Calculated properties

With r2SCAN+rVV10, we obtain for PbSi3C2Ge2 (P3m1, No. 156) (at 4 GPa) an electronic density of states near the Fermi level (within about 0.2 eV) of 0.191 states/eV per atom.
Calculations on VTiO4 (I-4m2, No. 119) (+0.5% uniaxial strain along [001]) with PBE+U yield a computed band-gap energy of 0.00 eV.
With PBEsol, we obtain for cubic perovskite AlYO3 (Pm-3m, No. 221) a directional harmonic mean hole mass ⟨1/mh*⟩⁻¹ of 0.727 m_e.
Calculations on CdLi2SiSe4 (I-4, No. 82) (+1.2% biaxial strain in the (001) plane) with LDA yield a directional harmonic mean hole mass ⟨1/mh*⟩⁻¹ of 0.821 m_e.
With PET-MAD-S 1.6 (machine-learned potential), we obtain for Zr2Hf2C3N (R-3m, No. 166) a frequency of the lowest Γ-point optical mode (negative values denote imaginary frequencies) of 80.46 cm-1.
Calculations on In6PAs5 (P3m1, No. 156) with LDA yield a mean atomic volume of 26.9 Å³/atom.
Calculations on GaIn2As3 (Cm, No. 8) (Cm order) with PET-OMat-S (machine-learned potential) yield an E − E(Imm2 ordering) of 6.166 meV atom⁻¹.
With PET-OMat-S (machine-learned potential), we obtain for CrNbN2 (P3m1, No. 156) a single-crystal elastic constant C44 of 31.84 GPa.
With PET-MAD-S 1.6 (machine-learned potential), we obtain for ZnCuS2 (P3m1, No. 156) (+1% biaxial strain in the (0001) plane) an E(ε) − E(0) of 1.501 meV atom⁻¹ and an average in-plane normal stress (+ tensile, − compressive) of 1.279 GPa.
With LDA, we obtain for SnCuO2 (P4mm, No. 99) a ΔEf of -0.92 eV atom⁻¹.
With PBE, we obtain for CoPdSi2 (P4/mmm, No. 123) a mass density of 7.363 g/cc, an average nearest-neighbor distance of 2.481 Å, a lattice parameter along the a axis of 2.832 Å, a c-axis length of 6.228 Å and a mean Pd-site bond distance (CN = 14) of 2.776 Å.
Calculations on ZrVMn (Imma) with PBE yield a lattice parameter along the a axis of 5.059 Å, a lattice constant b of 5.176 Å, a c-axis length of 7.073 Å, a mass density of 7.070 g/cc and an average nearest-neighbor distance of 2.658 Å.
Calculations on SiO2 (P6222, No. 180) (+1.2% shear strain between [0001] and [11-20]) with vdW-DF2 yield a computed band-gap energy of 5.54 eV. In the lab, unstrained SiO2 (α-quartz, P3121) shows a band gap of 8.9 eV.
With CHGNet 0.3.0+D3(BJ) (machine-learned potential), we obtain for MgZn5O6 (P3m1) (-2% biaxial strain in the (0001) plane) a mean atomic volume of 11.9 Å³/atom.
With MACE-MPA-0 (machine-learned potential), we obtain for Pb2SeTe (P4mm, No. 99) (+0.5% uniaxial strain along [001]) (remark: without LO-TO splitting) a highest Γ-point phonon frequency of 101 cm-1.
With r2SCAN, we obtain for SnRh2Ir (I4/mmm, No. 139) (+2.4% uniaxial strain along [001]) an average lateral strain of -0.783 %.